First-principles data

crystal; system; theory; remark; transition level above valence band of amorphous In3GaZn2O8 (+1/0) [eV]; transition level above valence band of amorphous In3GaZn2O8 (0/-1) [eV]
C_O point defect close to the interface of amorphous HfO2 on amorphous In3GaZn2O8; 2.5 Å from interface 1 on the amorphous In3GaZn2O8 side; HSE06; "one site in one model; one charge is only metastable; the glass itself may hold the carrier; includes a wider rearrangement of the stack; this method missed its lab check"; 3.06; 2.96